Computed values

When Fe55Al20B25 amorphous alloy is calculated with r2SCAN (remark: a learned potential made the glass), the harmonic specific heat at 100 K is 0.242 kJ/(kg K), the harmonic specific heat at 150 K is 0.364 kJ/(kg K), the harmonic specific heat at 200 K is 0.443 kJ/(kg K), the harmonic specific heat at 250 K is 0.496 kJ/(kg K), the harmonic specific heat at 300 K is 0.531 kJ/(kg K) and the harmonic specific heat at 400 K is 0.573 kJ/(kg K).

When amorphous Co41B24Ta20Fe15 is calculated with r2SCAN (remark: a learned potential made the glass), the harmonic specific heat at 500 K is 0.327 kJ/(kg K) and the harmonic specific heat at 600 K is 0.333 kJ/(kg K).

We ran r2SCAN on Fe54Co34Ta12 amorphous alloy (remark: a learned potential made the glass) and found that its harmonic specific heat at 100 K is 0.197 kJ/(kg K), its harmonic specific heat at 150 K is 0.261 kJ/(kg K), its harmonic specific heat at 200 K is 0.293 kJ/(kg K), its harmonic specific heat at 250 K is 0.311 kJ/(kg K), its harmonic specific heat at 300 K is 0.321 kJ/(kg K) and its harmonic specific heat at 400 K is 0.332 kJ/(kg K).

We ran r2SCAN on W70C30 amorphous alloy (remark: a learned potential made the glass) and found that its harmonic specific heat at 100 K is 0.0963 kJ/(kg K), its harmonic specific heat at 150 K is 0.121 kJ/(kg K), its harmonic specific heat at 200 K is 0.137 kJ/(kg K), its harmonic specific heat at 250 K is 0.149 kJ/(kg K), its harmonic specific heat at 300 K is 0.157 kJ/(kg K) and its harmonic specific heat at 400 K is 0.168 kJ/(kg K).

When amorphous 55Al2O3·45TiO2 is calculated with r²SCAN+rVV10 (remark: a learned potential made the glass), the harmonic specific heat at 500 K is 0.939 kJ/(kg K) and the harmonic specific heat at 600 K is 0.985 kJ/(kg K).

We ran r²SCAN+rVV10 on a-Ge6Sb40Te54 (remark: a learned potential made the glass) and found that its harmonic specific heat at 500 K is 0.203 kJ/(kg K) and its harmonic specific heat at 600 K is 0.203 kJ/(kg K).

We ran r²SCAN+rVV10 on a-Ge44Te45Se11 (remark: a learned potential made the glass) and found that its harmonic specific heat at 100 K is 0.196 kJ/(kg K), its harmonic specific heat at 150 K is 0.224 kJ/(kg K), its harmonic specific heat at 200 K is 0.236 kJ/(kg K), its harmonic specific heat at 250 K is 0.242 kJ/(kg K), its harmonic specific heat at 300 K is 0.246 kJ/(kg K) and its harmonic specific heat at 400 K is 0.249 kJ/(kg K).

When a-As29Te18Se53 is calculated with r²SCAN+rVV10 (remark: a learned potential made the glass), the harmonic specific heat at 500 K is 0.284 kJ/(kg K) and the harmonic specific heat at 600 K is 0.285 kJ/(kg K).

When amorphous 55HfO2·29ZrO2·16SiO2 is calculated with r²SCAN+rVV10 (remark: a learned potential made the glass), the harmonic specific heat at 100 K is 0.136 kJ/(kg K), the harmonic specific heat at 150 K is 0.208 kJ/(kg K), the harmonic specific heat at 200 K is 0.264 kJ/(kg K), the harmonic specific heat at 250 K is 0.307 kJ/(kg K), the harmonic specific heat at 300 K is 0.339 kJ/(kg K) and the harmonic specific heat at 400 K is 0.382 kJ/(kg K).

We ran r²SCAN+rVV10 on amorphous Ga75Ge25 oxide (remark: a learned potential made the glass) and found that its harmonic specific heat at 100 K is 0.203 kJ/(kg K), its harmonic specific heat at 150 K is 0.305 kJ/(kg K), its harmonic specific heat at 200 K is 0.385 kJ/(kg K), its harmonic specific heat at 250 K is 0.447 kJ/(kg K), its harmonic specific heat at 300 K is 0.494 kJ/(kg K) and its harmonic specific heat at 400 K is 0.557 kJ/(kg K).

When amorphous 77.3SiO2·22.7Al2O3 is calculated with r²SCAN+rVV10 (remark: a learned potential made the glass), the harmonic specific heat at 100 K is 0.263 kJ/(kg K), the harmonic specific heat at 150 K is 0.420 kJ/(kg K), the harmonic specific heat at 200 K is 0.553 kJ/(kg K), the harmonic specific heat at 250 K is 0.664 kJ/(kg K), the harmonic specific heat at 300 K is 0.756 kJ/(kg K) and the harmonic specific heat at 400 K is 0.894 kJ/(kg K).

We ran r²SCAN+rVV10 on amorphous 88.9HfO2·11.1Ta2O5 (remark: a learned potential made the glass) and found that its harmonic specific heat at 100 K is 0.118 kJ/(kg K), its harmonic specific heat at 150 K is 0.173 kJ/(kg K), its harmonic specific heat at 200 K is 0.217 kJ/(kg K), its harmonic specific heat at 250 K is 0.250 kJ/(kg K), its harmonic specific heat at 300 K is 0.274 kJ/(kg K) and its harmonic specific heat at 400 K is 0.305 kJ/(kg K).